Computed values

2H-moly disulfide (space group #194), N on the S site next to O on the S site, 2H structure, cell fixed at measured values, net charge -1, local symmetry C_3v by DFT-HSE06 -> interatomic distance d_N–Mo from the defect N, averaged over 3 adjacent Mo atoms 2.006 angstrom, interatomic distance d_O–Mo from the defect O, averaged over 3 adjacent Mo atoms 2.064 angstrom